{"compound": "BaInNb2N5", "space_group": "Cmcm", "method": "r²SCAN", "density ρ [g/cm3]": 6.95, "formation energy ΔEcp relative to the most competing phases [meV per atom]": 142, "cohesive energy Ec [eV per atom]": 5.39}
{"compound": "CsBH4", "space_group": "F-43m", "method": "diffusion Monte Carlo on cohesion (with LDA's fixed nodes, against r2SCAN)", "change in cohesive energy on going from DFT to diffusion QMC [eV per atom]": 0.01}